Computed values

Calculations on hafnium-site scandium (Sc(Hf)) in baddeleyite-type HfO2 (charge +1, spin 1, about C1 symmetry, nucleus: Sc with 7 O at 2.11 to 2.21 Å, part of the defect, 2.16 Å from the atom with the most spin) with r²SCAN on HSE06 geometries (remark: transition-metal guests' couplings missed their lab check; a lower, rearranged state exists) yield a Fermi contact hyperfine coupling of ⁴⁵Sc of -13.7 MHz and an axial ⁴⁵Sc HFC parameter b (A_∥ = A_iso + 2b) of 0.41 MHz. With r²SCAN on HSE06 geometries, we obtain for C on O's site next to Sc on Zr's site in monoclinic ZrO2 (P21/c) (charge 0, spin 1/2, on the O site with 3 Zr at a mean 2.09 Å, about C1 symmetry, nucleus: Sc with 6 O at 2.07 to 2.26 Å and 1 C at 2.30 Å, part of the defect, 2.3 Å from the atom with the most spin) (remark: transition-metal guests' couplings missed their lab check; this charge is never the stable one) a Fermi contact hyperfine coupling of ⁴⁵Sc of 6.07 MHz and an axial ⁴⁵Sc HFC parameter b (A_∥ = A_iso + 2b) of 7.73 MHz.